B4N2AsP in R3m
functional: BLYP
density of states within about 0.2 eV of the Fermi energy: 0.035 states/eV per atom

B2 TaW
functional: PBE
density of states within about 0.2 eV of the Fermi energy: 0.731 states/eV per atom
mean carrier speed at the Fermi energy: 6.771 10⁵ m/s

RuNi in C2/m
functional: LDA
density of states within about 0.2 eV of the Fermi energy: 1.112 states/eV per atom
mean carrier speed at the Fermi energy: 3.424 10⁵ m/s

manganese bismuth, (10-10)-cut slab, t ≈ 11 Å, outermost Bi atoms replaced with As
functional: PBE
density of states within about 0.2 eV of the Fermi energy: 0.476 states/eV per atom
DOS spin polarization near E_F: -3.58 %
largest atomic spin magnetic moment: 3.636 μB